r2SCAN+rVV10 gives SnHfSiO6 [P2] (remark: doubtful: it includes the strain energy of another functional's geometry) a ΔH_mix relative to SnSi2O6 (C222) and SnHf2O6 (C222) of -1.478 meV atom⁻¹.